Within TASK, an N vacancy with added O near the interface of SiO2 on Si3N4 (model 2) (0.0 Å into the amorphous Si3N4 from interface 1) (remark: one site in one model; shallow levels aren't counted) is found to have a stable charge with the Fermi level at the VBM of amorphous Si3N4 of 1 e and a stable charge with the Fermi level at the CBM of amorphous Si3N4 of -1 e.